First-principles data

Calculations on trigonal Ge3SiC2 in P3m1 (at 0.5 gigapascals) with DFT-r2SCAN yield a density of states within about 0.2 eV of the Fermi energy of 0.252 states/eV per atom.

With DFT-PBEsol, we obtain for hexagonal SiGe in P63/mmc a density of states within about 0.2 eV of the Fermi energy of 0.366 states/eV per atom and an energy relative to the R-3m phase of 255.7 meV per atom.